{"formula": "CuAsO4", "sg": "C2/m", "case": "W on As's site", "xc": "r²SCAN+rVV10 with HSE06 band edges", "remark": "further charges may be stable", "number of unpaired electrons in the +1 charge state": 0.00, "number of unpaired electrons in the 0 charge state": 1}
{"formula": "monoclinic Li2B6O9F2", "sg": "Cc", "case": "point defect Mn_Li, Wyckoff position 4a (0, 0.04, 0)", "xc": "r²SCAN with HSE06 band edges", "number of unpaired electrons in the +2 charge state": 4, "number of unpaired electrons in the +1 charge state": 5, "number of unpaired electrons in the -1 charge state": 5, "number of unpaired electrons in the -3 charge state": 5}
{"formula": "triclinic SrBi6O4(PO4)4", "sg": "P-1", "case": "point defect Sr_Bi, lattice site 2i, frac. coords [0.44, 0.79, 0.08]", "xc": "r²SCAN with HSE06 band edges", "remark": "further charges may be stable", "number of unpaired electrons in the +1 charge state": 0.00, "number of unpaired electrons in the 0 charge state": 1, "number of unpaired electrons in the -1 charge state": 0.00}
{"formula": "defect chalcopyrite ZnAl2Se4", "case": "point defect Mg_Al, on the 2b lattice site at 0, 0, 0.5", "xc": "r²SCAN with HSE06 band edges", "remark": "further charges may be stable", "number of unpaired electrons in the 0 charge state": 1, "number of unpaired electrons in the -1 charge state": 0.00}